Calculations on pyrochlore Lu<sub>2</sub>O<sub>7</sub>Ti<sub>2</sub> with an optimally tuned hybrid (PBE-based, with a spin-orbit correction) yield a calculated excess of the least direct gap over the band gap, by the optimally tuned hybrid of 0.02 eV. With an optimally tuned hybrid (PBE-based, with a spin-orbit correction), we obtain for La2NbO5 [C2/m] a calculated excess of the least direct gap over the band gap, by the optimally tuned hybrid of 0.02 eV. With an optimally tuned hybrid (PBE-based, with a spin-orbit correction), we obtain for triclinic NbO<sub>6</sub>SbTi [P-1] a calculated excess of the least direct gap over the band gap, by the optimally tuned hybrid of 0.00 eV. Calculations on CuPt-ordered GaAlAs2 [R3m] with an optimally tuned hybrid (PBE-based, with a spin-orbit correction) yield a calculated excess of the least direct gap over the band gap, by the optimally tuned hybrid of 0.00 eV. With an optimally tuned hybrid (PBE-based, with a spin-orbit correction), we obtain for BiF3 [Pnma] a calculated excess of the least direct gap over the band gap, by the optimally tuned hybrid of 0.02 eV. With an optimally tuned hybrid (PBE-based, with a spin-orbit correction), we obtain for stannite-type Cu<sub>2</sub>S<sub>4</sub>SiZn a calculated excess of the least direct gap over the band gap, by the optimally tuned hybrid of 0.00 eV. Calculations on tetragonal BCuHg<sub>2</sub>S<sub>4</sub> [I-4] with an optimally tuned hybrid (PBE-based, with a spin-orbit correction) yield a calculated excess of the least direct gap over the band gap, by the optimally tuned hybrid of 0.00 eV. With an optimally tuned hybrid (PBE-based, with a spin-orbit correction), we obtain for BaCu2SnSe4 [Ama2] a calculated excess of the least direct gap over the band gap, by the optimally tuned hybrid of 0.00 eV.